Simulation summary

low-cristobalite SiO2(101) carrying 4.9 Si-H per square nanometre, recoil ejection of Si from the surface, primary knock-on atom Si, 2.36 Å deeper than the outermost atom, 4 Si–O bonds to the slab, directed along the normal toward vacuum, 1.63 nm² cell, 0 K / r2SCAN molecular dynamics (remark: not checked against measurements) / estimated outward kinetic energy Ek retained by SiO after ejection by a recoil of 30.41 eV: 0.84 eV